First-principles data

- rhombohedral BaMg(SO$_{4}$)$_{2}$ (R$\bar{3}$): DFT-r2SCAN shear modulus 37.4 GPa, Young's modulus 92.4 GPa, Poisson ratio 0.23, density 3.85 g/cm³, hydrostatic bulk modulus 56.2 GPa, universal anisotropy index 0.90
- cubic Ca$_{2}$P (Fm$\bar{3}$m): r²SCAN+rVV10 shear modulus 31.1 GPa, Young's modulus 77.2 GPa, Poisson ratio 0.24, density 2.36 g/cm³, hydrostatic bulk modulus 49.6 GPa, universal anisotropy index 0.94
- Nd2ScSi2 (P4/mbm): DFT-r2SCAN shear modulus 56.3 GPa, Young's modulus 136 GPa, Poisson ratio 0.21, density 5.35 g/cm³, hydrostatic bulk modulus 78.9 GPa, universal anisotropy index 0.34
- FeNiAs (Pm): DFT-r2SCAN shear modulus 52.4 GPa, Young's modulus 140 GPa, Poisson ratio 0.33, density 8.16 g/cm³, hydrostatic bulk modulus 140 GPa, universal anisotropy index 0.15
- trigonal Ir$_{2}$Cu (P$\bar{3}$m1): DFT-r2SCAN shear modulus 146 GPa, Young's modulus 375 GPa, Poisson ratio 0.29, density 18.4 g/cm³, hydrostatic bulk modulus 290 GPa, universal anisotropy index 0.75
- monoclinic La$_{6}$Si$_{2}$AsTe$_{3}$ (C2/m): r²SCAN+rVV10 shear modulus 35.5 GPa, Young's modulus 89.2 GPa, Poisson ratio 0.26, density 5.81 g/cm³, hydrostatic bulk modulus 61.0 GPa, universal anisotropy index 1.3
- Sr2CuF8 (P-1): DFT-r2SCAN shear modulus 13.4 GPa, Young's modulus 35.8 GPa, Poisson ratio 0.34, density 4.32 g/cm³, hydrostatic bulk modulus 26.7 GPa, universal anisotropy index 9.6
- monoclinic Sc$_{6}$SiAs$_{2}$Te$_{3}$ (C2/m): DFT-r2SCAN shear modulus 50.6 GPa, Young's modulus 125 GPa, Poisson ratio 0.23, density 5.00 g/cm³, hydrostatic bulk modulus 76.8 GPa, universal anisotropy index 0.42